Computed values

* GeVSe3 (space group P-1): HSE06 hybrid DFT calculated min. direct gap 1.81 eV
* CsSrBrCl2 (space group P4/mmm): r²SCAN+rVV10 shifted to the HSE06 gap long-wavelength refractive index 1.63, electronic contribution to the dielectric constant 2.66, 589 nm refractive index 1.65, long-wavelength refractive-index anisotropy 0.008, birefringence at 589 nm 0.009, Abbe coefficient 42